Computed values

When a regular C-C bond with added H and OH near the interface of SiO2 on the polar faces of 4H-SiC (model 4) (1.1 Å into the 4H-SiC from interface 1, the Si face, (0001), of 4H-SiC against SiO2) is calculated with hybrid DFT (HSE06) (remark: one site in one model; the passivant doesn't stay bonded at the defect; the defect moves or rebonds away from this site; its depth differs with its charge), the total spin magnetization in charge state -1 is 1 μB and the largest local magnetic moment by Hirshfeld analysis, on C, charge state -1 is 0.48 μB.
When the reaction In-O + NH3 → In-NH2 + H-O of one molecule with one In-O bond in a-In2O3 (one 2.1 Å bond, chosen for its low-lying saddle point, between the attacked In (bonded to 5 O) and the leaving O (bonded to 4 In, at 109°, 122° and 123° to the bond)) is calculated with transition-state theory on r2SCAN+rVV10 (remark: not checked against measurements; a learned potential made the glass; other bonds change too; may be several orders of magnitude too high; the search is unsure in glasses with a metal; includes the molecule's move from another atom, where it may react more easily; leaves out any barrier to the bond's final parting; no tunnelling or back reaction), the log₁₀ k (k in s⁻¹, from the reactant complex, 25 °C) is 11.9.
We ran r2SCAN+rVV10 on WCl5/chlorinated m-HfO2(-111) with 2.3 terminal + 6.9 bridging Cl nm⁻² (adsorbed as the whole molecule, 0.76 per square nanometre) (remark: not checked against measurements) and found that its adsorption energy E_ads (negative = exothermic) is -0.65 eV.
When a Si atom (in Cl3Si; bonded to 3 Cl, and to O of the surface) of reacted SiCl4 (split into Cl3Si (on O) and Cl (on La)) on (0001) face of hexagonal-phase La2O3 after hydroxylation, with OH at an areal density of 10.0 nm⁻² (surface concentration Γ = 0.83 nm⁻²) is calculated with r2SCAN+rVV10 (remark: one of several forms of this termination; the surface is metastable, as it has a lower form; other products may be lower), the shortest Si–Cl bond length is 2.04 Å, the longest Si–Cl bond length is 2.09 Å, the Si–O bond length to the surface is 1.57 Å and the z coordinate relative to the highest non-hydrogen atom of the slab without adsorbate is 1.7 Å.
When a Zn atom (bonded to 4 O; 3.41 Å from the defect) at an O vacancy (charge 0; the missing O was bonded to 1 In and 3 Zn; nearest metals Zn at 1.5 Å, Zn at 1.7 Å, Zn at 1.8 Å, In at 2.8 Å and In at 2.9 Å) in amorphous indium zinc oxide with an atomic In:Zn ratio of 1:2 is calculated with LAK on r2SCAN geometries (remark: such values missed their lab check; a learned potential made the glass; the sign means little, as η is near 1), the nuclear quadrupole coupling constant C_Q of ⁶⁷Zn is -11.4 MHz.
When a Cl atom (in Cl3Si; bonded to Si) of the adsorbed product of the step SiCl4 → SiCl3* + Cl* on bare W(110) (coverage 0.88 per nm²) is calculated with r2SCAN on r2SCAN+rVV10 geometries (remark: the product may have lower forms; a charge-transfer final state, so the main line may lie higher), the final-state Bader charge of Cl, including the core-hole charge is -0.06 e and the increase in the adsorbate's Bader electron population with the core hole (an overestimate of the charge transfer) is 0.70.
When the reaction Rh(acac)(cod)* → Rh(cyclo[CH2CH2CHCHCH2CHCHCH])(acac)* + H* on Rh(211) precovered with 5.6 Al per nm² (1.78 nm² cell, acac: acetylacetonate, cod: 1,5-cyclooctadiene) is calculated with r2SCAN+rVV10//rev-vdW-DF2 (remark: the same calculation in rev-vdW-DF2 missed its lab check on clean surfaces' barriers; the clean surface was searched harder than the layer; the slab's lower magnetic state isn't used; it binds differently on the clean surface), the ΔE_a,app (covered − clean), with gas-phase reference states is 1.23 eV.
We ran DFT (r2SCAN) on tetragonal (P42/nmc) Hf0.5Zr0.5O2 doped with 12.5 at.% Ti (cation basis) (epitaxially strained to the (111) plane of the polar phase at -2% biaxial strain, in its own lowest-energy orientation, single Hf14Zr14Ti4O64 SQS) (remark: the same calculation in r2SCAN+rVV10 missed its lab check; the tetragonal cell is distorted, and is tetragonal only on average) and found that its energy above the polar Pca2_1 film is -0.8 meV per formula unit.
We ran DD-r2SCAN on Mg on Si's site next to interstitial H in beta-Si3N4 (space group P63/m) (net spin 1 μB at charge 0 and 0 μB at charge -1, in a metastable form at charge 0) (remark: such values missed their lab check) and found that its ħω_eff, charge state q = 0, along the 0/-1 configuration coordinate is 64 meV, its Franck–Condon shift d_FC in charge state -1, from the geometry of charge state 0 is 0.95 eV, its dimensionless Huang–Rhys coupling constant S for the defect relaxing in charge state -1 from its charge 0 geometry is 12, its ħω_eff, charge state q = -1, along the 0/-1 configuration coordinate is 74 meV and its luminescence band width at 0 K for capture of an electron by the defect with charge 0 is 0.67 eV.
When gaseous WCl4(OiPr)2 (name: tetrachlorodiisopropoxotungsten) is calculated with G0W0@ωB97X-D3(BJ)//ωB97X-D3(BJ) (remark: not checked against measurements), the BE of occupied level 7 (levels counted from the highest, degeneracies grouped) is 11.5 eV, the BE of occupied level 8 (levels counted from the highest, degeneracies grouped) is 11.6 eV, the BE of occupied level 9 (levels counted from the highest, degeneracies grouped) is 12.3 eV, the BE of occupied level 10 (levels counted from the highest, degeneracies grouped) is 12.6 eV, the BE of occupied level 11 (levels counted from the highest, degeneracies grouped) is 12.6 eV and the BE of occupied level 12 (levels counted from the highest, degeneracies grouped) is 12.9 eV.
When the band of the Si-O stretch of OH bonded to Si (mixed with the bend of OH bonded to Si; the lower in wavenumber of 2 such; one mode per cell) at the reacting site after the step O-HfCl2(OH)* + H2O → O-HfCl(OH)2* + HCl (earlier: HfCl4 binds at O-H and loses Cl as HCl, then H2O replaces the grafted group's Cl with OH, releasing HCl) on (101) surface of α-cristobalite SiO2 with 4.9 Q³ silanols/nm² (simulation cell of 1.6 nm²) is calculated with DFT (PBEsol) (remark: not checked against measurements; the product may have lower forms; rough, from few k-points), the I_IR per cell (in-plane, x + y) is 23 km/mol.
We ran PBEsol on HSE06 geometries on the (Cd_Ga + Li_i) complex in wurtzite gallium(III) nitride (charge +1, spin 1/2, about Cs symmetry, nucleus: Cd with 4 N at 2.10 to 2.21 Å and 1 Li at 2.40 Å, part of the defect, 2.19 Å from the atom with the most spin) and found that its local spin population from Voronoi analysis is 0.026 electrons.
We ran DFT (PBEsol) on ZrO2:(Ge,Ti) in the polar Pca2₁ phase, on 3.12% and 3.12% of cation sites respectively (all stresses relaxed to zero, one SQS model Zr30GeTiO64, homogeneous (not domain-wall) switching with polar and spacer layers swapped) (remark: the same calculation in r2SCAN+rVV10 missed its lab check; real films switch at far lower fields) and found that its E_c,int from the path's maximum slope, forward direction is 7.5 MV/cm and its intrinsic E_c from the steepest slope of the path (backward) is 7.7 MV/cm.
We ran HSE06 ΔSCF on r2SCAN+rVV10 geometries on a surface Zr atom (bonded to 6 O, and to N of the adsorbate; 1.4 Å below the adsorbate-free surface's top heavy atom; one of 2 alike) beside intact adsorbed benzotriazole on pristine monoclinic ZrO2(-111) (surface concentration Γ = 0.75 nm⁻²) (remark: its lab check passed, but had no case like this; less sure for a transition metal in a compound) and found that its Zr 3d5/2 CLS relative to the substrate component is 0.08 eV.
We ran hybrid DFT (HSE06) on V_Si near the fully strained Si0.5Ge0.5/Si(001) heterointerface (7.5 Å into the Si from interface 1, at a site bonded to 4 Si) (remark: one site in one model; this method missed its lab check) and found that its isotropic 29Si hyperfine splitting constant of the atom bearing the most spin density, in the +1 charge state is -286.1 MHz.
We ran RPBE on r2SCAN geometries on vacancy-assisted cadmium migration in cubic zirconium mononitride (space group Fm-3m, no. 225) (replacing zirconium, with a zirconium-site vacancy as its partner) (remark: the same calculation in r2SCAN missed its lab check) and found that its diffusion activation energy at constant vacancy concentration is 3.69 eV.